Calculated properties

formation of cyclo[CH2CHCHCHCHCH]* and H* from 1,3-cyclohexadiene adsorbed on Mo(321), chd: 1,3-cyclohexadiene by rev-vdW-DF2 (remark: this method missed its lab check) → intrinsic activation energy of the surface step, from the adsorbed reactant 0.49 eV, energy of the activated complex relative to the reactant in the gas phase -2.47 eV
the reaction BOC(CF3)(CHC(CF3)(O))* → hfac* + B* on Rh(111), hfac: hexafluoroacetylacetonate by RPBE//rev-vdW-DF2 → intrinsic activation energy of the surface step, from the adsorbed reactant 1.64 eV
surface reaction SiClI3_ads → SiClI2_ads + I_ads on CoSi(100), Co/Si termination by r²SCAN+rVV10//rev-vdW-DF2 (remark: the same calculation in rev-vdW-DF2 missed its lab check; an adsorbate has partly split; the slab's lower magnetic state isn't used) → intrinsic activation energy of the surface step, from the adsorbed reactant 0.03 eV
cleavage of adsorbed SiCl2F into adsorbed SiClF and one Cl adatom on the Si-terminated (021) face of TiSi2 in the C49 structure (lattice constants ordered a < c < b) by RPBE//rev-vdW-DF2 (remark: the barrier may be too low, as DFT didn't follow the whole path) → intrinsic activation energy of the surface step, from the adsorbed reactant 0.51 eV
elementary step cyclo[C(CH2CH3)CH2CH2CH2CH2CH2]* → cyclo[C(CH2CH3)CH2CH2CH2CH2CH]* + H* on the Ru(10-11) surface by optB88-vdW//rev-vdW-DF2 (remark: the same calculation in rev-vdW-DF2 missed its lab check) → intrinsic activation energy of the surface step, from the adsorbed reactant 0.15 eV
CH3NH_ad → CH3N_ad + H_ad on IrSi (011) (Si-terminated, axes b < a < c) by RPBE//rev-vdW-DF2 → intrinsic activation energy of the surface step, from the adsorbed reactant 1.72 eV
Mo(NH2)(CO)2* dissociation to Mo(NH)(CO)2* and H* on the Mo/N termination of β-Mo2N(001) by optB88-vdW//rev-vdW-DF2 (remark: the same calculation in rev-vdW-DF2 missed its lab check; the surface itself rearranges) → intrinsic activation energy of the surface step, from the adsorbed reactant 1.95 eV
breakup of surface-bound C2H5 into an adsorbed C2H4 fragment and one hydrogen adatom on the scandium/silicon-terminated (010) face of ScSi (c the shortest axis, b the longest) by r²SCAN+rVV10//rev-vdW-DF2 (remark: the same calculation in rev-vdW-DF2 missed its lab check) → intrinsic activation energy of the surface step, from the adsorbed reactant 0.96 eV